Calculated properties

1. tetragonal AuAs (space group P42/mmc): r²SCAN DOS(E_F) 0.17 per eV per atom
2. orthorhombic TbNi4Si (space group Cmmm): r²SCAN DOS(E_F) 0.59 per eV per atom